formula & space group & case & method & result \\
\hline
tantalum nitride & P-62m, hexagonal & helium hopping between interstitial positions, at the highest-energy saddle point for 3D diffusion, He coordinated by 2 Ta and 2 N & r2SCAN & lower local-mode energy ħω_⊥ of helium transverse to the path (frozen host) 89 meV; higher vibrational energy ħω of He perpendicular to the migration path (host atoms fixed) 195 meV \\
tungsten & Pm-3n, cubic & helium interstitial defect, alternative low-energy site, He coordinated by 4 W, 1.61 Å from the nearest ideal W position & r2SCAN & lowest of the three local vibrational mode energies of He (host atoms fixed) 42 meV; He vibrational energy ħω (middle of three modes, frozen host lattice) 62 meV; highest vibrational mode energy ħω of He (host atoms fixed) 89 meV \\